interstitial B at the coincidence interface of tetragonal MoSi2(110) with Ru(0001) (one solute atom per 1.24 nm², matched at 7:19 surface cells, rotated by 4.2°, Ru strained by 1.6% and 1.3%) was studied in r2SCAN (remark: not checked against measurements; an idealized interface, with no sites tried inside the Ru), where its segregation energy from an interstitial site in bulk MoSi2 (negative if bound) (most stable site) equals -1.75 eV.